DFT results

Compound, System, Functional, Remark, "Energy difference from the polar Pca2_1 phase, E − E(Pca2_1) [meV per formula unit]"
"Ga/F co-doped o-Hf0.5Zr0.5O2 (nonpolar Pbcn, Ga on 6.25% of cation sites, F on 3.12% of anion sites)", "relaxed lattice parameters and positions (zero stress), one Hf15Zr15Ga2O62F2 SQS, no configurational averaging", r²SCAN+rVV10, not checked against measurements, 71.3
"nonpolar Pbcn phase of HfO2 with 3.12% of the cations replaced by Al, 3.12% by Sc and 1.56% of the O atoms removed for charge neutrality", "relaxed lattice parameters and positions (zero stress), one Hf30AlScO63 SQS, no configurational averaging", r2SCAN, not checked against measurements, 21.1